Calculated properties

| Crystal | Functional | Remark | Result |
|---|---|---|---|
| Pnma LaInO3(100) on P42/mnm SnO2(100) | r2SCAN+rVV10 with HSE06 band edges | - | E<sub>v</sub>(LaInO<sub>3</sub>) - E<sub>v</sub>(SnO<sub>2</sub>) 0.12 eV; E<sub>c</sub>(LaInO<sub>3</sub>) - E<sub>c</sub>(SnO<sub>2</sub>) 1.62 eV |
| PtS (100) [P4<sub>2</sub>/mmc] on a HfS<sub>2</sub> (0001) [P-3m1] substrate | r2SCAN+rVV10 with HSE06 band edges | - | E<sub>v</sub>(PtS) - E<sub>v</sub>(HfS<sub>2</sub>) 1.14 eV; E<sub>c</sub>(PtS) - E<sub>c</sub>(HfS<sub>2</sub>) 0.86 eV |
| ZnSnP<sub>2</sub> (100) [I-42d] on a Si (100) [Fd-3m] substrate, coincidence cell 3 | r2SCAN+rVV10 | this method missed its lab check | E<sub>v</sub>(ZnSnP<sub>2</sub>) - E<sub>v</sub>(Si) 0.10 eV; E<sub>c</sub>(ZnSnP<sub>2</sub>) - E<sub>c</sub>(Si) 0.65 eV |
| F-43m CdS(100) on F-43m CuBr(100), fit 2 | r2SCAN+rVV10 | not checked against measurements | E<sub>v</sub>(CdS) - E<sub>v</sub>(CuBr) -1.94 eV; E<sub>c</sub>(CdS) - E<sub>c</sub>(CuBr) -1.29 eV |
| Ga<sub>2</sub>Te<sub>5</sub> (121) [I4/m] on a GaTe (20-1) [C2/m] substrate | r2SCAN+rVV10 with HSE06 band edges | - | E<sub>v</sub>(Ga<sub>2</sub>Te<sub>5</sub>) - E<sub>v</sub>(GaTe) -0.58 eV; E<sub>c</sub>(Ga<sub>2</sub>Te<sub>5</sub>) - E<sub>c</sub>(GaTe) -0.74 eV |
| Fm-3m HgF2(111) on Pnma BaCO3(100) | r2SCAN+rVV10 with HSE06 band edges | - | E<sub>v</sub>(HgF<sub>2</sub>) - E<sub>v</sub>(BaCO<sub>3</sub>) -1.47 eV; E<sub>c</sub>(HgF<sub>2</sub>) - E<sub>c</sub>(BaCO<sub>3</sub>) -5.25 eV |
| MgTe (11-20) [P6<sub>3</sub>mc] on a ZrS<sub>3</sub> (001) [P2<sub>1</sub>/m] substrate | r2SCAN+rVV10 with HSE06 band edges | - | E<sub>v</sub>(MgTe) - E<sub>v</sub>(ZrS<sub>3</sub>) 0.66 eV; E<sub>c</sub>(MgTe) - E<sub>c</sub>(ZrS<sub>3</sub>) 1.81 eV |
| I4/mmm Cs2HgO2(001) on P63/mmc MoTe2(0001) | r2SCAN+rVV10 with HSE06 band edges | - | E<sub>v</sub>(Cs<sub>2</sub>HgO<sub>2</sub>) - E<sub>v</sub>(MoTe<sub>2</sub>) 0.20 eV; E<sub>c</sub>(Cs<sub>2</sub>HgO<sub>2</sub>) - E<sub>c</sub>(MoTe<sub>2</sub>) 2.40 eV |
| P-3m1 SrMg2N2(0001) on Fm-3m NaI(100) | r2SCAN+rVV10 with HSE06 band edges | - | E<sub>v</sub>(SrMg<sub>2</sub>N<sub>2</sub>) - E<sub>v</sub>(NaI) 2.18 eV; E<sub>c</sub>(SrMg<sub>2</sub>N<sub>2</sub>) - E<sub>c</sub>(NaI) 0.66 eV |
| Pnma YScO3(100) on Fd-3m Si(110) | r2SCAN+rVV10 with HSE06 band edges | - | E<sub>v</sub>(YScO<sub>3</sub>) - E<sub>v</sub>(Si) -4.40 eV; E<sub>c</sub>(YScO<sub>3</sub>) - E<sub>c</sub>(Si) 0.79 eV |
| PbS (111) [Fm-3m] on a Cu<sub>3</sub>PSe<sub>4</sub> (010) [Pmn2<sub>1</sub>] substrate | r2SCAN+rVV10 with HSE06 band edges | - | E<sub>v</sub>(PbS) - E<sub>v</sub>(Cu<sub>3</sub>PSe<sub>4</sub>) 0.81 eV |
| F-43m InP(110) on F-43m CuI(110) | r2SCAN+rVV10 | not checked against measurements | E<sub>v</sub>(InP) - E<sub>v</sub>(CuI) -0.74 eV; E<sub>c</sub>(InP) - E<sub>c</sub>(CuI) -1.22 eV |
| WS<sub>2</sub> (0001) [P6<sub>3</sub>/mmc] on an AgGaTe<sub>2</sub> (103) [I-42d] substrate | r2SCAN+rVV10 with HSE06 band edges | - | E<sub>v</sub>(WS<sub>2</sub>) - E<sub>v</sub>(AgGaTe<sub>2</sub>) -0.49 eV; E<sub>c</sub>(WS<sub>2</sub>) - E<sub>c</sub>(AgGaTe<sub>2</sub>) -0.04 eV |
| P21/c ZnAs2(100) on Fm-3m LiBr(100) | r2SCAN+rVV10 with HSE06 band edges | - | E<sub>v</sub>(ZnAs<sub>2</sub>) - E<sub>v</sub>(LiBr) 2.48 eV; E<sub>c</sub>(ZnAs<sub>2</sub>) - E<sub>c</sub>(LiBr) -2.77 eV |
| CaMg<sub>2</sub>Sb<sub>2</sub> (0001) [P-3m1] on a TlBr (100) [Pm-3m] substrate | r2SCAN+rVV10 with HSE06 band edges | - | E<sub>v</sub>(CaMg<sub>2</sub>Sb<sub>2</sub>) - E<sub>v</sub>(TlBr) 1.84 eV; E<sub>c</sub>(CaMg<sub>2</sub>Sb<sub>2</sub>) - E<sub>c</sub>(TlBr) 1.16 eV |
| LiI (110) [Fm-3m] on a ScTaO<sub>4</sub> (110) [P2/c] substrate | r2SCAN+rVV10 with HSE06 band edges | - | E<sub>v</sub>(LiI) - E<sub>v</sub>(ScTaO<sub>4</sub>) 2.23 eV; E<sub>c</sub>(LiI) - E<sub>c</sub>(ScTaO<sub>4</sub>) 1.40 eV |
| ZnGeN<sub>2</sub> (010) [Pna2<sub>1</sub>] on a SiO<sub>2</sub> (101) [P4<sub>1</sub>2<sub>1</sub>2] substrate | r2SCAN+rVV10 with HSE06 band edges | - | E<sub>v</sub>(ZnGeN<sub>2</sub>) - E<sub>v</sub>(SiO<sub>2</sub>) 1.55 eV; E<sub>c</sub>(ZnGeN<sub>2</sub>) - E<sub>c</sub>(SiO<sub>2</sub>) -2.74 eV |
| InP (100) [F-43m] on a GaAs (100) [F-43m] substrate, coincidence cell 2 | r2SCAN+rVV10 with dielectric-dependent hybrid r2SCAN band edges | - | E<sub>v</sub>(InP) - E<sub>v</sub>(GaAs) -0.42 eV |
| YOF (0001) [R-3m] on an YNbO<sub>4</sub> (22-1) [C2/c] substrate | r2SCAN+rVV10 with HSE06 band edges | - | E<sub>v</sub>(YOF) - E<sub>v</sub>(YNbO<sub>4</sub>) 0.23 eV; E<sub>c</sub>(YOF) - E<sub>c</sub>(YNbO<sub>4</sub>) 1.70 eV |
| CdZnTe<sub>2</sub> (100) [P-4m2] [zincblende (110)] on a BiOF (001) [P4/nmm] substrate | r2SCAN+rVV10 with HSE06 band edges | - | E<sub>v</sub>(CdZnTe<sub>2</sub>) - E<sub>v</sub>(BiOF) 2.76 eV |
| CuAlTe<sub>2</sub> (110) [I-42d] on an AgInSe<sub>2</sub> (110) [I-42d] substrate | HSE06 | not checked against measurements | E<sub>v</sub>(CuAlTe<sub>2</sub>) - E<sub>v</sub>(AgInSe<sub>2</sub>) 0.63 eV; E<sub>c</sub>(CuAlTe<sub>2</sub>) - E<sub>c</sub>(AgInSe<sub>2</sub>) 1.85 eV |
| SrF<sub>2</sub> (111) [Fm-3m] on a KO (111) [Cmce] substrate | r2SCAN+rVV10 with HSE06 band edges | - | E<sub>v</sub>(SrF<sub>2</sub>) - E<sub>v</sub>(KO) -5.86 eV; E<sub>c</sub>(SrF<sub>2</sub>) - E<sub>c</sub>(KO) -1.02 eV |
| I-42d CdSnAs2(101) on I-42d AgInSe2(101), fit 2 | r2SCAN+rVV10 with HSE06 band edges | this method missed its lab check | E<sub>v</sub>(CdSnAs<sub>2</sub>) - E<sub>v</sub>(AgInSe<sub>2</sub>) 0.93 eV; E<sub>c</sub>(CdSnAs<sub>2</sub>) - E<sub>c</sub>(AgInSe<sub>2</sub>) 0.24 eV |
| R-3m MgCN2(01-12) on P-3m1 La2O2Se(01-11) | r2SCAN+rVV10 with HSE06 band edges | - | E<sub>v</sub>(MgCN<sub>2</sub>) - E<sub>v</sub>(La<sub>2</sub>O<sub>2</sub>Se) -0.95 eV; E<sub>c</sub>(MgCN<sub>2</sub>) - E<sub>c</sub>(La<sub>2</sub>O<sub>2</sub>Se) 0.81 eV |
| SrAl<sub>4</sub>O<sub>7</sub> (001) [C2/c] on a LuNiSb (110) [F-43m] substrate | r2SCAN+rVV10 with HSE06 band edges | - | E<sub>v</sub>(SrAl<sub>4</sub>O<sub>7</sub>) - E<sub>v</sub>(LuNiSb) -4.07 eV; E<sub>c</sub>(SrAl<sub>4</sub>O<sub>7</sub>) - E<sub>c</sub>(LuNiSb) 1.18 eV |
| BaZnF<sub>4</sub> (010) [Cmc2<sub>1</sub>] on a SrHfO<sub>3</sub> (001) [Pnma] substrate | r2SCAN+rVV10 with HSE06 band edges | - | E<sub>v</sub>(BaZnF<sub>4</sub>) - E<sub>v</sub>(SrHfO<sub>3</sub>) -2.13 eV; E<sub>c</sub>(BaZnF<sub>4</sub>) - E<sub>c</sub>(SrHfO<sub>3</sub>) -0.70 eV |
| Rb<sub>2</sub>CaH<sub>4</sub> (001) [I4/mmm] on a CuFeO<sub>2</sub> (01-12) [R-3m] substrate | r2SCAN+rVV10 with HSE06 band edges | - | E<sub>v</sub>(Rb<sub>2</sub>CaH<sub>4</sub>) - E<sub>v</sub>(CuFeO<sub>2</sub>) -1.24 eV; E<sub>c</sub>(Rb<sub>2</sub>CaH<sub>4</sub>) - E<sub>c</sub>(CuFeO<sub>2</sub>) 1.47 eV |
| InAs (110) [F-43m] on a CdZnTe<sub>2</sub> (100) [P-4m2] [zincblende (110)] substrate, coincidence cell 3 | r2SCAN+rVV10 | this method missed its lab check | E<sub>v</sub>(InAs) - E<sub>v</sub>(CdZnTe<sub>2</sub>) 0.05 eV; E<sub>c</sub>(InAs) - E<sub>c</sub>(CdZnTe<sub>2</sub>) -1.04 eV |
| BaO<sub>2</sub> (001) [I4/mmm] on an Ag<sub>2</sub>O<sub>3</sub> (010) [Fdd2] substrate | r2SCAN+rVV10 with HSE06 band edges | - | E<sub>v</sub>(BaO<sub>2</sub>) - E<sub>v</sub>(Ag<sub>2</sub>O<sub>3</sub>) 0.37 eV; E<sub>c</sub>(BaO<sub>2</sub>) - E<sub>c</sub>(Ag<sub>2</sub>O<sub>3</sub>) 2.52 eV |
| MgGeP<sub>2</sub> (100) [I-42d] on a MgGeAs<sub>2</sub> (100) [I-42d] substrate, coincidence cell 3 | HSE06 | not checked against measurements | E<sub>v</sub>(MgGeP<sub>2</sub>) - E<sub>v</sub>(MgGeAs<sub>2</sub>) -0.46 eV; E<sub>c</sub>(MgGeP<sub>2</sub>) - E<sub>c</sub>(MgGeAs<sub>2</sub>) 0.10 eV |
| InSe (0001) [R3m] on a CdS (111)A [F-43m] substrate | r2SCAN+rVV10 with HSE06 band edges | - | E<sub>v</sub>(InSe) - E<sub>v</sub>(CdS) -0.21 eV; E<sub>c</sub>(InSe) - E<sub>c</sub>(CdS) -1.20 eV |
| F-43m AlP(110) on I-42d ZnSiAs2(110) | HSE06 | not checked against measurements | E<sub>v</sub>(AlP) - E<sub>v</sub>(ZnSiAs<sub>2</sub>) -1.00 eV; E<sub>c</sub>(AlP) - E<sub>c</sub>(ZnSiAs<sub>2</sub>) -0.43 eV |